First-principles data

PBEsol, with HSE06's band energies predicts that tetragonal Be3ZnTe4 (space group I-42m, #121) (carriers: holes) has a hole mobility μh along the most favorable axis, calculated with full matrix elements of 290 cm²/Vs, a hole mobility perpendicular to the c axis in a tetragonal, trigonal or hexagonal crystal of 290 cm²/Vs, a hole mobility parallel to the c axis of a uniaxial crystal of 270 cm²/Vs, a hole weighted mobility μw (mobility × DOS mass^(3/2)) of 91 cm²/Vs, a hole momentum relaxation time of 73 fs and a thermopower magnitude at a hole density of 10¹⁸ cm⁻³ from the same model of 380 uV/K. PBEsol, with HSE06's band energies gives zinc-blende BP (space group F-43m) (carriers: both) a hole mobility μh along the most favorable axis, calculated with full matrix elements of 1100 cm²/Vs, a hole weighted mobility μw (mobility × DOS mass^(3/2)) of 940 cm²/Vs, a hole momentum relaxation time of 270 fs, a thermopower magnitude at a hole density of 10¹⁸ cm⁻³ from the same model of 440 uV/K, an acoustic-phonon share of the inverse hole mobility 1/μh (nearest 5%) of 55 % and a hole DOS effective mass from the HSE06 band structure of 0.92 m₀. PBEsol, with HSE06's band energies gives B3 BeSe (carriers: holes) a hole mobility μh along the most favorable axis, calculated with full matrix elements of 260 cm²/Vs, a hole weighted mobility μw (mobility × DOS mass^(3/2)) of 220 cm²/Vs, a hole momentum relaxation time of 84 fs, a thermopower magnitude at a hole density of 10¹⁸ cm⁻³ from the same model of 430 uV/K, an acoustic-phonon share of the inverse hole mobility 1/μh (nearest 5%) of 25 % and a hole DOS effective mass from the HSE06 band structure of 0.90 m₀. PBEsol, with HSE06's band energies predicts that tetragonal AgTmTe2 (carriers: holes) has a hole mobility μh along the most favorable axis, calculated with full matrix elements of 110 cm²/Vs, a hole mobility perpendicular to the c axis in a tetragonal, trigonal or hexagonal crystal of 110 cm²/Vs, a hole mobility parallel to the c axis of a uniaxial crystal of 110 cm²/Vs, a hole weighted mobility μw (mobility × DOS mass^(3/2)) of 27 cm²/Vs, a hole momentum relaxation time of 26 fs and a thermopower magnitude at a hole density of 10¹⁸ cm⁻³ from the same model of 370 uV/K.